Simulation summary

Calculations on C₁₂H₂₀CuN₁₂Na₂O₁₈ (#2) with HSE06 yield a sizes of the largest moments within atomic spheres (Cu) of 0.74 μB. With r2SCAN, we obtain for Bi5Ga2O12 (C2/m) an electrons per atom (filled shells, Ga 4p) of 0.7, a band centre from the Fermi level (filled shells, Ga 4p) of -3.97 eV, an electrons per atom (filled shells, O 2p) of 5.0 and a band centre from the Fermi level (filled shells, O 2p) of -2.80 eV. Calculations on C10H10Br2N2O3 (P-1) with r²SCAN+rVV10 yield a calculated least direct gap of 3.50 eV. Calculations on C₁₃H₉MnNO₅ (#74) with r²SCAN+rVV10 yield an electron density of states mass of 6.6 m_e, an effective density of conduction states at 300 K of 4.2e+20 per cm³, a distance to the next conduction band of its spin of 0.04 eV, a hole density of states mass of 22 m_e, an effective density of valence states at 300 K of 2.6e+21 per cm³ and a distance to the next valence band of its spin of 0.14 eV. Calculations on K4Er3InO8 (R-3m) with r2SCAN yield a mean electron mass of 0.40 electron masses. Calculations on CoInZrSe₃ (#63) with r2SCAN yield a hole mass (along c) of 0.20 m_e, a hole mass (along a) of 1.1 m_e and a hole mass (along b) of 2.9 m_e. Calculations on BaAg₄Al₆ (#187) with r2SCAN yield a mean Bader basin volume (Ba) of 25.5 Å³, a mean Bader basin volume (Ag) of 26.3 Å³ and a mean Bader basin volume (Al) of 13.7 Å³. With r2SCAN, we obtain for Hf4Co3Ru (I4/mmm) a mean Bader basin volume (Hf) of 13.8 Å³, a mean Bader basin volume (Co) of 17.4 Å³ and a mean Bader basin volume (Ru) of 22.3 Å³.